Simulation summary

ordered SnS1.75Te0.25 in Pm, No. 6, neutral Sn vacancy (site 4 of 4), 24-site supercell, all Δμ = 0 relative to the elemental phases by rev-vdW-DF2 (remark: doubtful: it includes the strain energy of another functional's geometry) → defect formation energy 2.7 eV
CsCl-type ScCo (110), slab thickness = 6.5 Å by PBEsol (remark: doubtful) → work function 4.0 eV
LaIrZn in P-6m2, No. 187 by HSE06 → computed bandgap energy 0.0 eV
ilmenite magnesium metatitanate, W replacing Ti, sublattice concentration 1/8 by PBEsol (remark: doubtful: differences from other cells or methods may come from unequal k-meshes, smearings or other settings) → maximum site-projected spin moment 0.590 μ_B
IrAg2Zn8 (001) in Immm, No. 71, slab thickness = 17.0 Å by LDA → DOS near EF (about ±0.2 eV) 0.306 states/eV per atom
Rh5Zn4Si in P4/mmm, (101) surface, 5.8 Å film by N12 → DOS near EF (about ±0.2 eV) 0.829 states/eV per atom
PdAg2 in Pnma, (001) surface, 18.1 Å film by optB88-vdW → work function 4.9 eV
ordered Zn0.125Cd0.875S in Cm, No. 8 by BLYP (remark: doubtful: it includes the strain energy of another functional's geometry) → ΔHf -0.7 eV/atom
Ag9In2Bi in P4/mmm, No. 123, neutral C in an interstitial position, simulation box of 24 atoms by r2SCAN → DOS near EF (about ±0.4 eV) 0.270 states/eV per atom
RuTlF6 in R-3, No. 148, Co replacing Ru, sublattice concentration 1/4 by r²SCAN+rVV10 (remark: doubtful: the run may have ended in a false, metastable or unconverged electronic or spin state) → net spin magnetization integrated over the cell 13 μ_B, maximum site-projected spin moment 3.181 μ_B
Ca3Sn (10-11) in P6_3/m, No. 176, slab thickness = 12.4 Å by HSE06 (remark: doubtful: it includes the strain energy of another functional's geometry) → specific surface energy 0.8 J m⁻²
TiPd2In in P6_3/mmc, No. 194 by PET-MAD-S 1.6 (machine-learned potential) → polycrystalline shear modulus in the Voigt-Reuss-Hill approximation 41.28 GPa, Young's modulus (Voigt–Reuss–Hill average) 112.1 GPa, elastic stiffness constant C11 199.8 GPa, elastic stiffness constant C12 121.6 GPa, elastic stiffness constant C13 84.78 GPa, elastic stiffness constant C33 206.3 GPa
Cd2Zn2Se3Te in R3m by rev-vdW-DF2 → computed width of the largest electronic gap close to EF 0.318 eV, computed energy gap between occupied and unoccupied states 0.318 eV
HfV3Ga2N2 in P3m1, No. 156, O replacing N (next to 3 Hf and 3 V), sublattice concentration 1/8 by LDA (remark: doubtful: it includes the strain energy of another functional's geometry) → substitution energy -0.6 eV
Ca9Sn3O2 in P-3m1, No. 164, Cd replacing Ca (14-fold site), sublattice concentration 1/18 by r2SCAN → substitution energy 2.0 eV
NbRh3 (311) in Pm-3m, No. 221, slab thickness = 7.0 Å by vdW-DF3-opt1 → work function 4.6 eV
K2SrZn2S4 (010) in C2/m, No. 12, slab thickness = 8.0 Å by HSE06 → computed bandgap energy 2.3 eV
ScRuC2 in P4/nmm, No. 129 by HISS → computed bandgap energy 0.0 eV
K2HfTeO6 in Fm-3m, No. 225 by r2SCAN → computed width of the largest electronic gap close to EF 3.231 eV, computed energy gap between occupied and unoccupied states 3.231 eV
YInAlN3 in P2_1, No. 4, Ca replacing Y, sublattice concentration 1/6 by revPBE0 → computed width of the largest electronic gap close to EF 1.763 eV, computed energy gap between occupied and unoccupied states 1.724 eV, net spin magnetization integrated over the cell 1 μ_B, maximum site-projected spin moment 0.616 μ_B
ScAlN2 in P4mm, neutral Al vacancy (site 2 of 3), 48-atom cell by r2SCAN (remark: doubtful: the moment doesn't fit the electron count, so bands are partly filled on this k-mesh) → net spin magnetization integrated over the cell 2.226 μ_B, maximum site-projected spin moment 0.490 μ_B
LuH3 in P-3c1, neutral O interstitial, 24-atom cell by PBEsol → maximum host-atom displacement 1.442 Å
Co4PdAl5 in P4/mmm, No. 123 by PBEsol → DOS near EF (about ±0.2 eV) 0.366 states/eV per atom, polycrystalline shear modulus in the Voigt-Reuss-Hill approximation 107.4 GPa, Young's modulus (Voigt–Reuss–Hill average) 270.8 GPa, elastic stiffness constant C11 325.2 GPa, elastic stiffness constant C12 101.3 GPa, elastic stiffness constant C13 144.6 GPa
FeSi-type ruthenium monosilicide, Pt replacing Si, sublattice concentration 1/16 by HSE06 (remark: doubtful: it includes the strain energy of another functional's geometry) → substitution energy 3.7 eV
Cd2Zn3S2Se3 in Cm, No. 8, neutral antisite S on the Se sublattice (next to 4 Zn), 30-site supercell, all Δμ = 0 relative to the elemental phases by AM05 (remark: doubtful: it includes the strain energy of another functional's geometry) → defect formation energy 0.0 eV
LaAuCu2 in R3m, (11-20) surface, 4.3 Å film by r2SCAN → work function 3.8 eV
BiNbO4 in P-1, Mo substituting for Nb (site 2 of 2), 1 in 4 by r2SCAN → substitution energy 3.5 eV
ordered TlCl0.6Br0.4 in C2/m, No. 12 by r2SCAN → ΔHf -1.1 eV/atom
NbMoCN in P-6m2, No. 187, Sb replacing Mo, sublattice concentration 1/8 by PBEsol → substitution energy 5.5 eV
Y2Ir3PtSi4 in P-4m2, neutral Y vacancy, 30-atom cell, from the pure elements by HSE06 (remark: doubtful: it includes the strain energy of another functional's geometry) → defect formation energy 4.9 eV
In2AlPAs2 in I-4m2, (100) surface, 6.2 Å film by PBEsol → specific surface energy 0.7 J m⁻²
ordered Cd0.8Zn0.2Se in R3m, No. 160 by HSE06 → a 4.278 Å, length of lattice vector c 52.63 Å, mass per unit volume 5.435 g/cm^3, average nearest-neighbor distance 2.600 Å, shortest interatomic distance d_min 2.465 Å